Simulation summary

## Ni2PtGe4 (space group R-3m)
r2SCAN meta-GGA results
Ni 3d contribution to N(E_F) in states per eV per Ni atom: 0.31
Pt 5d contribution to N(E_F) in states per eV per Pt atom: 0.21
Ge 4s contribution to N(E_F) in states per eV per Ge atom: 0.062
Ge 4p contribution to N(E_F) in states per eV per Ge atom: 0.24

## Ba2MnCrO6 (space group C2/m)
r2SCAN+U results
shear modulus μ: 28.6 GPa
Young's modulus of elasticity: 77.5 GPa
ν: 0.36
ρ_calc: 5.78 g/cm^3
modulus of hydrostatic compression: 86.6 GPa
A_U: 9.9

## Cr8Co (space group I4/mmm)
r2SCAN meta-GGA results
DOS at E_F: 0.53 per eV per atom

## KCdPS4 (space group P2_1/m)
r2SCAN+rVV10 results
S 3p-band center vs. VBM (occupied states): -2.19 eV

## LaEuPd2As2 (space group P-3m1)
r2SCAN meta-GGA results
normalized first moment of the occupied As 4p projected density of states about E_F: -2.82 eV

## CsAuNpTe3 (space group Cmcm)
r2SCAN+rVV10 shifted to the HSE06 gap results
refractive index n_a at 589 nm: 3.35
index of refraction along b at a wavelength of 589 nm: 2.74
n_c(589 nm): 3.07

## Ag3Bi3AlS8 (space group R-3m)
r2SCAN meta-GGA results
absorptive part of the interband relative permittivity at 3 eV: 20
absorptive part of the interband relative permittivity at 5 eV: 5.6

## TiCoPt2 (space group I4/mmm)
r2SCAN meta-GGA results
density of states at the Fermi level with spin-orbit coupling: 0.46 per eV per atom
cohesive energy with SOC: 5.64 eV atom⁻¹

## Sr3Ni2Ga3 (space group Cmcm)
r2SCAN meta-GGA results
unscreened free-electron (Drude) plasma energy: 3.01 eV
lowest of the three principal unscreened plasma energies: 1.58 eV
lowest plasmon frequency: 11.59 eV
plasmonic figure of merit −ε′/ε″ at 633 nm: 0.40
solar-weighted absorptance of an optically thick sample: 39 %
VLT (10 nm film): 38 %

## TiMnGaC (space group P-3m1)
r2SCAN meta-GGA results
average QTAIM atomic volume of Ti: 9.4 Å³
average QTAIM atomic volume of Mn: 10.3 Å³
average QTAIM atomic volume of Ga: 19.2 Å³
average QTAIM atomic volume of C: 11.3 Å³

## type-d KCuF3
r2SCAN meta-GGA results
average electron effective mass: 3.20 mₑ

## InGa7Sn2 (space group Cmmm)
r2SCAN meta-GGA results
Drude plasma frequency: 6.90 eV
v_F,rms: 10.8 ×10⁵ m/s
ρ·λ: 11.6 ×10⁻¹⁶ Ω m²
lowest plasma frequency ω_p: 6.64 eV
largest principal value of ω_p: 7.13 eV
ρλ along the most favorable axis: 10.4 ×10⁻¹⁶ Ω m²

## Y5Co5Ga (space group Cmcm)
r2SCAN meta-GGA results
NN Co–Co separation: 2.23 Å
closest Co–Ga contact distance: 2.47 Å
closest Y–Co contact distance: 2.90 Å

## NaScVF6 (space group P4_2nm)
HSE06 hybrid DFT results
calculated band gap E_g: 3.76 eV

## VFe5Al4 (space group P4/mmm)
r2SCAN meta-GGA results
lightness (L*): 78
a* coordinate in CIELAB color space: 1
CIELAB b* (+ yellow, − blue): 0.00
C*: 1

## Ba3Pb(BO3)3 (space group R-3)
r2SCAN meta-GGA results
calculated band gap E_g: 2.05 eV